First-principles data

Compound	Case	Method	Remark	ΔE_B(In 3d) with respect to the pristine-film In average [eV]
low-density a-InGaZnO4 (ρ = 5.24 g/cm³)	In atom (with a share of the trapped electrons; neighbours O at 2.12, 2.29 and 2.41 Å; nearest metal Ga at 3.07 Å; 4.04 Å from the defect) at interstitial H (charge -1; as a hydroxyl; nearest metals Ga at 2.4 Å, Zn at 2.5 Å, Ga at 3.1 Å, Ga at 3.6 Å and Zn at 3.6 Å)	r²SCAN ΔSCF	not checked against measurements; a learned potential made the glass; it may ionize in a larger cell; metals trap two of the electrons, and in HSE06 such forms are almost never as stable as charge +1; includes a lasting rearrangement of the glass; without the cell's charged background, about 0.2 eV higher per unit of positive charge	-0.64